chalcopyrite CuAlSe2 by TASK -> calculated band gap 2.27 eV; vs observed: band gap 2.6 eV